First-principles data

PW91 predicts that EuIn2Si2 (P4mm, tetragonal) has a magnetic moment of 1.40 μB per atom.
GGA-PBEsol predicts that Pd5Si6 (C2/c) (at 6 GPa) has a volume of 13.9 Å³ per atom.
GW (G0W0@PBE) gives elemental silicon a calculated band gap of 1.18 eV. Experimentally, it has a band gap of 1.12 eV (298 K).
GGA-PBEsol gives TiVSi4 (F222, orthorhombic) (+1% isotropic strain within the (100) plane) a volume of 13.3 Å³ per atom.